Computed values

r2SCAN+rVV10 run on a shorted capacitor of tetragonal (P4mm) KNbO3 (001) between V(001) electrodes, 16 cation planes thick, ending in NbO2 below and KO above, bcc V strained to fit the film, abrupt single-domain model, polarized away from the top interface, at the interface that the polarization points away from (remark: not checked against measurements; the electrode is strained by up to 5.8%) finished: areal density of contacts from the film's O to the electrode's V = 6.3 per nm², shortest length of contacts from the film's O to the electrode's V = 1.75 Å, mean length of contacts from the film's O to the electrode's V = 1.75 Å, areal density of contacts from the film's K to the electrode's V = 31.7 per nm², shortest length of contacts from the film's K to the electrode's V = 2.76 Å, mean length of contacts from the film's K to the electrode's V = 3.41 Å